Simulation summary

| Formula | Symmetry | Functional | G-modulus [GPa] | E [GPa] |
|---|---|---|---|---|
| Y₃SnN₂ | P6₃/mmc, No. 194 | r2SCAN+rVV10 | 79 | 194 |
| Zr15ReO32 | P1 | r2SCAN | 110 | 284 |